Computed values

reaction Al(CH3CH(CH2)CH3)3* → Al(CH3CH(CH2)CH3)2* + CH3CH(CH2)CH3* on Al-terminated θ-CuAl2(001) precovered with 2.7 (Cp) per nm², slab area 1.83 × 10⁻¹⁴ cm² per cell by harmonic transition-state theory on RPBE//rev-vdW-DF2 (remark: the barrier may be too high, as the path starts above the reactants' lowest state; a lower path, on which other bonds change too, may exist; may be too fast, as any rise to the separated fragments isn't counted) => decadic logarithm of the reactive sticking coefficient at 300 °C in the absence of blocking by the layer -31.9
Ba-substituted polar orthorhombic ZrO2 with Ba on 6.25% of cation sites and 3.12% of the O sites vacant to compensate it, uniform switching through the tetragonal structure, (001) film, ε_biax = -2%, one quasirandom Zr30Ba2O62 cell by HSE06 on r2SCAN+rVV10 geometries (remark: not checked against measurements; the tetragonal structure is distorted; the reversed state isn't stable) => barrier toward the tetragonal phase 32.1 meV per formula unit
atomic Cl adsorbed on 4H-SiC(0001), with one H on each top Si atom, coverage 1.02 per nm², reacted: HCl (with H from the surface, unbound) by rev-vdW-DF2//r2SCAN+rVV10 (remark: not checked against measurements) => reactive adsorption energy (against half a free Cl2 molecule) 0.47 eV
a single C adatom on monolayer 1T-ZrS2 by r2SCAN+rVV10 => closest S separation at the diffusion saddle point (lowest-barrier hop) 1.75 Å, Δz from the clean surface's topmost atom, at the saddle point of the hop with the lowest activation energy 0.80 Å, net Bader charge at the saddle point of the lowest-energy hopping path -0.39 e, size of the adatom's Hirshfeld spin moment at the activated state of the easiest hop 0.00 Bohr magnetons
NiF2(110), ligand transfer F* + AlCl(CH3)2 → Cl* + AlF(CH3)2, which hands Cl to a top Ni atom (originally bonded to 5 F), 1.20 nm² cell by HSE06-D3(BJ)//r2SCAN+rVV10 (remark: not checked against measurements) => adsorption energy before reaction (negative if bound) -2.03 eV
amorphous Ga-Zn-O with Ga:Zn = 5:1, O atom (neighbours Ga at 1.83 Å (which has 4 O), Ga at 1.91 Å (4 O), Zn at 2.00 Å (5 O); 2.59 Å from the defect) at an O vacancy (charge 0; the missing O was bonded to 3 Ga; nearest metals Ga at 1.5 Å, Ga at 1.8 Å, Ga at 2.4 Å, Zn at 3.2 Å and Ga at 3.5 Å) by DFT (r2SCAN) (remark: such values missed their lab check; a learned potential made the glass) => C_Q(¹⁷O) 6.00 MHz, asymmetry parameter of the nuclear quadrupole interaction 0.64
α-cristobalite SiO2(101) surface with 4.9 single silanol groups per nm², N atom (in C6H18N3Zr; bonded to 2 C and Zr; one of 2 alike) of the adsorbed product of the step O-Zr(NEtMe)3* + NH3 → O-Zr(NH2)(NEtMe)2* + HNEtMe (earlier: Zr(NEtMe)4 binds at O-H and loses NEtMe as HNEtMe), adsorption density 0.61 nm⁻² by PBEsol ΔSCF on r2SCAN+rVV10 geometries (remark: its lab check passed, but had no case like this; the product may have lower forms) => E_B(N 1s) (adsorbate-free surface E_vac = 0, calibrated to one experimental line) 403.04 eV
the reaction N2H4* → NH2NH* + H* on Rh(211) precovered with 1.7 (Cp) per nm², 1.78 nm² cell by optB88-vdW//rev-vdW-DF2 (remark: not checked against measurements; the search may have missed a lower arrangement of the layer) => ΔE_rxn (species adsorbed separately) -0.48 eV
monoclinic HfO2, magnesium substituting for hafnium complexed with niobium substituting for hafnium, charge -2, spin 1/2, about C1 symmetry, nucleus: O with 3 Hf at 2.15 to 2.25 Å and 1 Nb at 2.18 Å, 2.18 Å from the atom with the most spin by r2SCAN on HSE06 geometries (remark: in a test radical the isotropic part was over 25% off the all-electron value) => a_iso(¹⁷O) -1.80 MHz, anisotropic ¹⁷O hyperfine coupling constant b (A∥ = a + 2b) -3.91 MHz
trigonal tantalum nitride (Ta2N) [P-3m1], self-supporting film (orientation (10-10), thickness 0.44 nm), 5-layer slab, Ta-terminated on both sides, outermost Ta–Ta interlayer spacing 0.89 Å before relaxation, transport along [1-210] at 300 K by RPBE on rescaled r2SCAN geometries (remark: not checked against measurements) => conductance per unit width in the ballistic limit (Fermi energy shifted by -0.2 eV) 8.58 G₀/nm, conductance per unit width in the ballistic limit (Fermi energy shifted by -0.1 eV) 7.95 G₀/nm, conductance per unit width in the ballistic limit (Fermi energy shifted by +0.1 eV) 6.17 G₀/nm, conductance per unit width in the ballistic limit (Fermi energy shifted by +0.2 eV) 5.31 G₀/nm
(V_O + N) complex near the interface of an amorphous Al2O3 layer on ZnO(11-20), 0.5 Å into the a-Al2O3 from interface 1 by hybrid DFT (HSE06) (remark: one site in one model) => integrated spin density in charge state 0 1 Bohr magnetons, N–Al bond length, the shortest bond of the N atom, in charge state 0 1.846 Å, IAO partial charge on N (charge state 0) -0.95 e, Hirshfeld spin population of the most spin-polarized atom, N, charge state 0 0.71 Bohr magnetons
adsorbate-free Ti(0001), surface Ti atom (bonded to 2 H and 9 Ti; 0.1 Å above the adsorbate-free surface's top heavy atom) beside the adsorbed product of the step H2 → H* + H* (H2 dissociates at a bond to H), adsorption density 0.84 nm⁻² by r2SCAN ΔSCF on r2SCAN+rVV10 geometries (remark: its lab check passed, but had no case like this; the product may have lower forms) => Ti 2p3/2 core-level binding energy relative to E_F (calibrated against one experimental peak) 453.83 eV, Ti 2p3/2 core-level shift with respect to the substrate line 0.11 eV, Ti 2p3/2 BE shift from the substrate line (initial-state part only) 0.25 eV, final-state component of the Ti 2p3/2 CLS (referenced to the substrate line) -0.14 eV